Simulation summary

r2SCAN+rVV10 predicts that the etch step (*O)3Si(CH3) + H2O(g) → (*O)3Si(OH) + CH4(g) (H2O replacing CH3) on a-SiO2 (4.1 Si-CH3/nm²) (at the Si that starts bonded to O at 1.61, O at 1.64, O at 1.66 and C at 1.84 Å, whose 1.84 Å bond breaks, 1.45 nm² cell) (remark: may include the release of crowding strain; one patch of a glass that a learned potential made; one site of one small amorphous model) has a ZPE contribution to the overall reaction energy (reactants and products both separated) of 0.01 eV. r2SCAN + T-matrix and Boltzmann transport gives Ca on Zn's site in ZnInGaO4 in R3m (ordered model, neutral, averaged over directions) (remark: this method missed its lab check; the real, disordered material conducts heat much less well) a κL at 300 K with 1 × 10¹⁷ defects/cm³ of 24.8 W m⁻¹ K⁻¹, a lattice thermal conductivity at 300 K for a defect concentration of 1 × 10¹⁸ cm⁻³ of 24.7 W m⁻¹ K⁻¹, a κ_lat(300 K) at a defect concentration of 1×10¹⁹ cm⁻³ of 24.4 W m⁻¹ K⁻¹, a κph (T = 300 K, N_def = 1 × 10²⁰ cm⁻³) of 22.2 W m⁻¹ K⁻¹ and a lattice thermal conductivity at 300 K for a defect concentration of 1 × 10²¹ cm⁻³ of 14.5 W m⁻¹ K⁻¹. PBEsol on r2SCAN geometries predicts that the inversion domain boundary of Holt's type on (10-10) in GaN in P63mc (after sliding sideways from the ideal structure) (remark: not checked against measurements) has a planar fault energy of 3234 mJ/m². PBEsol + dilute-defect thermodynamics predicts that a zirconium interstitial in Zr2Si in I4/mcm, no. 140 (remark: not checked against measurements) has an E_f,eff (low T, stoichiometric composition) of 5.96 eV. ωB97M-V//ωB97X-D3(BJ) gives the gas-phase dissociation SiF4(NH3)⁺ (in loosely held pieces) → SiF3(NH3) + F⁺ (remark: not checked against measurements) an energy of dissociation at 0 K of 14.21 eV. r2SCAN ΔSCF on HSE06 geometries predicts that an Al atom (bonded to 4 O at 1.81 to 2.05 Å and 1 N at 1.90 Å; bonded to the added N; 2.1 Å into the amorphous Al2O3 from the interface) at an O vacancy with added NH (charge 0; at the interface) in a stack of amorphous Al2O3 on amorphous InGaZn4O7 (remark: atoms' shifts narrowly missed their lab check; one small model of the interface; includes a wider rearrangement of the stack; atoms move off their sites; the frozen core made Al's shifts 12% off in test molecules) has an Al 2p chemical shift relative to the same atom in the absence of the defect of -0.41 eV. ωB97M-V//ωB97X-D3(BJ) gives the gas-phase dissociative electron attachment e⁻ + GeCl2(OMe) → GeCl2⁻ + OCH3 (remark: not checked against measurements) a thermodynamic threshold (T = 0 K) of 0.16 eV. transition-state theory on HSE06-D3(BJ)//r2SCAN+rVV10 gives the reaction [C4H7O2]* + Mo(CO)6 → [C4H7O2]Mo(CO)5* + CO at a full inhibitor layer of butanoic acid (bound by nPrCOOH + OH* → C4H7O2* + H2O; 4.5 per nm²) on amorphous Al2O3 film surface with an areal OH density of 7.2/nm² (1.11 nm² cell, gas at 10 Pa) (remark: not checked against measurements; one patch of a glass that a learned potential made; the slab has a lower form; with estimated vibrations) an Arrhenius activation energy referenced to the adsorbed state at 250 °C of 1.69 eV, a log10 of the forward rate constant from the adsorbed state (s⁻¹) at 250 °C of -4.1, a log10(k_−1/s⁻¹) for the reverse step at 250 °C of 9.9 and a log10 of the reaction probability per surface collision at 250 °C of -16.7.